Computed values

tetragonal Ge1 Ni4 P2 Sr1 [P4/mmm] by r²SCAN => elastic constant (C11) 172 GPa, elastic constant (C12) 73.2 GPa, elastic constant (C13) 86.1 GPa, elastic constant (C33) 118 GPa, elastic constant (C44) 41.9 GPa, elastic constant (C66) 14.0 GPa
tetragonal Rh5 Sb1 Y2 Zn2 [P4/mbm] by r²SCAN => volume 17 Å³/atom
rhombohedral Ir4 Sc3 Zn1 [R-3m] by r²SCAN => permittivity at 633 nm (ε1) -5.1, permittivity at 633 nm (ε2) 16
La5InS8 [I-4] by r²SCAN => elastic constant (C11) 119 GPa, elastic constant (C12) 34.8 GPa, elastic constant (C13) 39.8 GPa, elastic constant (C33) 131 GPa, elastic constant (C44) 27.5 GPa, elastic constant (C66) 17.7 GPa